DFT results

Ru4Co2Ge2Si (Amm2)
functional: PET-OMat-S (machine-learned potential)
remark: doubtful: the cell and its end members may not have kept one structure
energy of mixing ΔE_mix (reference states: Ru6Ge2Si and Co6Ge2Si, both in space group P-62m): 16.92 meV/atom